Simulation summary

compound & space group & system & theory & remark & result \\
\hline
IGZO & #10 & tungsten replacing indium paired with antisite zinc on the gallium sublattice (W_{In}–Zn_{Ga}), with its cations ordered, in its lowest form at each charge & DD-r2SCAN & the supercell may bias an open shell's anisotropy; not checked against measurements & slope of the formation energy with tensile biaxial strain in the (001) plane (charge +1, Fermi level at the valence band top) 67 meV/%; slope of the formation energy with tensile strain under uniaxial stress along [100] (charge +1, Fermi level at the valence band top) 0 meV/% \\
baddeleyite-type hafnia & - & gold replacing hafnium (Au_{Hf}), in its lowest form at each charge & DD-r2SCAN & the supercell may bias an open shell's anisotropy; not checked against measurements & slope of the formation energy with tensile biaxial strain in the (001) plane (charge +2, Fermi level at the valence band top) 80 meV/%; slope of the formation energy with tensile strain under uniaxial stress along [100] (charge +2, Fermi level at the valence band top) 74 meV/% \\
β-silicon nitride & - & boron replacing silicon paired with antisite silicon on the nitrogen sublattice (B_{Si}–Si_{N}), in its lowest form at each charge & DD-r2SCAN & the supercell may bias an open shell's anisotropy; not checked against measurements & slope of the formation energy with tensile biaxial strain in the (001) plane (charge +1, Fermi level at the valence band top) -464 meV/%; slope of the formation energy with tensile strain under uniaxial stress along [100] (charge +1, Fermi level at the valence band top, minimum over orientations) -151 meV/%; slope of the formation energy with tensile strain under uniaxial stress along [100] (charge +1, Fermi level at the valence band top, maximum over orientations) -107 meV/% \\
monoclinic gallium(III) oxide & - & silver replacing gallium (Ag_{Ga}), in its lowest form at each charge & DD-r2SCAN & the supercell may bias an open shell's anisotropy; not checked against measurements & slope of the formation energy with tensile biaxial strain in the (001) plane (charge -1, Fermi level at the valence band top) -198 meV/%; slope of the formation energy with tensile strain under uniaxial stress along [100] (charge -1, Fermi level at the valence band top) -19 meV/% \\
MgO & Fm-3m & Li on Mg's site next to a vacancy of O, in its lowest form at each charge & HSE06 & the supercell may bias an open shell's anisotropy; not checked against measurements & slope of the formation energy with tensile biaxial strain in the (001) plane (charge 0, minimum over orientations) -25 meV/%; slope of the formation energy with tensile biaxial strain in the (001) plane (charge 0, maximum over orientations) -7 meV/%; slope of the formation energy with tensile strain under uniaxial stress along [110] (charge 0, minimum over orientations) -12 meV/%; slope of the formation energy with tensile strain under uniaxial stress along [110] (charge 0, maximum over orientations) -3 meV/% \\
monoclinic zirconium dioxide & #14 & ruthenium replacing zirconium (Ru_{Zr}), in its lowest form at each charge & r²SCAN & the supercell may bias an open shell's anisotropy; not checked against measurements & slope of the formation energy with tensile biaxial strain in the (001) plane (charge 0) 105 meV/%; slope of the formation energy with tensile strain under uniaxial stress along [100] (charge 0) 11 meV/% \\
α-aluminum oxide & #167 & tungsten replacing aluminum (W_{Al}), in its lowest form at each charge & DD-r2SCAN & the supercell may bias an open shell's anisotropy; not checked against measurements & slope of the formation energy with tensile biaxial strain in the (001) plane (charge +1, Fermi level at the valence band top) -156 meV/%; slope of the formation energy with tensile strain under uniaxial stress along [100] (charge +1, Fermi level at the valence band top, minimum over orientations) -66 meV/%; slope of the formation energy with tensile strain under uniaxial stress along [100] (charge +1, Fermi level at the valence band top, maximum over orientations) -49 meV/% \\
HfZrO4 & Pc & C on O's site, an ordered alloy, in its lowest form at each charge & DD-r2SCAN & the supercell may bias an open shell's anisotropy; not checked against measurements & slope of the formation energy with tensile biaxial strain in the (001) plane (charge +3, Fermi level at the valence band top) -116 meV/%; slope of the formation energy with tensile strain under uniaxial stress along [100] (charge +3, Fermi level at the valence band top) -37 meV/% \\
hexagonal La2O3 & P-3m1 & Si on La's site next to a vacancy of O, in its lowest form at each charge & DD-r2SCAN & the supercell may bias an open shell's anisotropy; not checked against measurements & slope of the formation energy with tensile biaxial strain in the (001) plane (charge +2, Fermi level at the valence band top) 260 meV/%; slope of the formation energy with tensile strain under uniaxial stress along [100] (charge +2, Fermi level at the valence band top, minimum over orientations) -1 meV/%; slope of the formation energy with tensile strain under uniaxial stress along [100] (charge +2, Fermi level at the valence band top, maximum over orientations) 76 meV/% \\
bixbyite yttria & - & oxygen interstitial (O_{i}), in its lowest form at each charge & DD-r2SCAN & the supercell may bias an open shell's anisotropy; not checked against measurements & slope of the formation energy with tensile biaxial strain in the (001) plane (charge +1, Fermi level at the valence band top, minimum over orientations) -101 meV/%; slope of the formation energy with tensile biaxial strain in the (001) plane (charge +1, Fermi level at the valence band top, maximum over orientations) -50 meV/%; slope of the formation energy with tensile strain under uniaxial stress along [110] (charge +1, Fermi level at the valence band top, minimum over orientations) -81 meV/%; slope of the formation energy with tensile strain under uniaxial stress along [110] (charge +1, Fermi level at the valence band top, maximum over orientations) -2 meV/% \\
rutile tin dioxide & - & yttrium replacing tin (Y_{Sn}), in its lowest form at each charge & HSEsol & the supercell may bias an open shell's anisotropy; not checked against measurements & slope of the formation energy with tensile biaxial strain in the (001) plane (charge 0) -148 meV/%; slope of the formation energy with tensile strain under uniaxial stress along [100] (charge 0) -29 meV/% \\
alpha-quartz silica & - & iron replacing silicon (Fe_{Si}), in its lowest form at each charge & r²SCAN & the supercell may bias an open shell's anisotropy; not checked against measurements & slope of the formation energy with tensile biaxial strain in the (001) plane (charge -1, Fermi level at the valence band top) -65 meV/%; slope of the formation energy with tensile strain under uniaxial stress along [100] (charge -1, Fermi level at the valence band top, minimum over orientations) -39 meV/%; slope of the formation energy with tensile strain under uniaxial stress along [100] (charge -1, Fermi level at the valence band top, maximum over orientations) -3 meV/% \\